Computed values

* Zn$_3$Cd$_2$S$_4$Se (I$\bar{4}$m2): r2SCAN meta-GGA formation energy -0.89 eV/atom
* AlWO$_4$ (C2/m), biaxially strained by +0.5% in the (010) plane: HSE06 hybrid DFT computed E$_g$ 2.33 eV